Calculated properties

## Hf3Ge2 [P4/mbm], W substituting for Ge, 1 in 12
r2SCAN meta-GGA results
unit-cell edge length a: 7.151 Å
unit-cell parameter c: 3.704 Å
average distance from the dopant site to its 9 nearest neighbors: 2.788 Å
ΔV/V (per-atom volumes): 1.013 %

## (101) Ba3Cu2O6 surface [I4/mmm], 3.8 Å thick layer
r2SCAN meta-GGA results
density of electronic states g(E) within roughly 0.2 eV on either side of the Fermi level: 0.810 states/eV per atom

## Co4CuGa5 [P4/mmm], (110) surface, 4.0 Å film
r2SCAN meta-GGA results
average nearest-neighbor distance: 2.488 Å
vertical distance between the film's topmost and bottommost nuclei: 2.467 Å
min. internuclear distance: 2.451 Å

## In5AlAs6 [P-1], neutral Al interstitial (Al(i)), 36-site supercell
HISS results
density of electronic states g(E) within roughly 0.4 eV on either side of the Fermi level: 0.305 states/eV per atom

## Pb3Cd5S6Te2 [Cm], substitutional P on the S site (P(S)) (site 2 of 6), 1/12 substitution
DFT (PBEsol) results
energy of substitution: 1.93 eV

## YRh4Si2 [P42/mnm], neutral Rh-on-Si antisite (Rh(Si)), 28-atom host supercell, chemical potentials taken from the elemental phases
DFT (PBEsol) results
formation enthalpy: 2.93 eV

## ThIrSi3 [I4mm], neutral Si-on-Ir antisite (Si(Ir)), 25-atom host supercell, chemical potentials taken from the elemental phases
HSE06 hybrid DFT results
remark: doubtful: it includes the strain energy of another functional's geometry
formation enthalpy: 4.81 eV

## Co3RhAs4S4 [R3]
r2SCAN meta-GGA results
formation enthalpy: -0.55 eV/atom

## trigonal LiNbO3, substitutional Ga on the Nb site (Ga(Nb)), 1/8 substitution
MACE-MPA-0 (machine-learned potential) results
energy of substitution: 7.08 eV

## Fe3Ir [Pmmn]
r2SCAN meta-GGA results
remark: doubtful: it relaxed to a cell whose proportions differ from the given one's by over 8%
lowest ω_opt(Γ) (< 0 if imaginary): -54.60 1/cm

## Ba4LaSn3O12 [Im-3m]
r2SCAN meta-GGA results
unit-cell edge length a: 8.537 Å

## ZrTeSe4 [C2/m], sheet, 2 layers
r2SCAN+D3(BJ) results
EA: 4.71 eV

## CuV2F12 [P-1], two-dimensional crystal, thickness of 2 layers
DFT-LDA results
magnetization M: 0.07 Bohr magnetons per atom

## TiCu2Ge [P4/mmm], neutral B at an interstitial site (B(i)), 32-atom host supercell, chemical potentials taken from the elemental phases
DFT (PBEsol) results
formation enthalpy: 0.39 eV

## Ti2NbRu3 [P4/mmm]
DFT (PBEsol) results
remark: without LO-TO splitting
ω_max(Γ): 325 1/cm

## Ti3Nb3Ge4 [Amm2]
DFT-LDA results
remark: doubtful: it includes the strain energy of another functional's geometry
formation enthalpy: -0.65 eV/atom